DFT results

r²SCAN gives YCoSi3 (I4mm, #107) a reflectance (450 nm) of 55 %, a reflectance (550 nm) of 56 %, a reflectance (633 nm) of 58 % and a reflectance (650 nm) of 58 %.

r²SCAN gives Fe5NiSi2 (P-4m2, #115) a reflectance (450 nm) of 55 %, a reflectance (550 nm) of 53 %, a reflectance (633 nm) of 56 % and a reflectance (650 nm) of 56 %.

r²SCAN predicts that Sr2Au4Ga3Sn (P-4m2) has a reflectance (450 nm) of 63 %, a reflectance (550 nm) of 68 %, a reflectance (633 nm) of 68 % and a reflectance (650 nm) of 68 %.

r²SCAN predicts that SrAgZnSn2 (I-4m2, #119) has a reflectance (450 nm) of 56 %, a reflectance (550 nm) of 50 %, a reflectance (633 nm) of 48 % and a reflectance (650 nm) of 48 %.

r²SCAN gives Mg6AlBi (Amm2, #38) a reflectance (450 nm) of 83 %, a reflectance (550 nm) of 82 %, a reflectance (633 nm) of 80 % and a reflectance (650 nm) of 79 %.

r²SCAN gives Sr3MgIn2 (P4/mmm, #123) a reflectance (450 nm) of 57 %, a reflectance (550 nm) of 62 %, a reflectance (633 nm) of 63 % and a reflectance (650 nm) of 62 %.

r²SCAN+rVV10 predicts that SrAuSb (P6_3/mmc, #194) has a reflectance (450 nm) of 49 %, a reflectance (550 nm) of 51 %, a reflectance (633 nm) of 52 % and a reflectance (650 nm) of 51 %.

r²SCAN predicts that IrIn5 (Pmma) has a reflectance (450 nm) of 64 %, a reflectance (550 nm) of 67 %, a reflectance (633 nm) of 69 % and a reflectance (650 nm) of 68 %.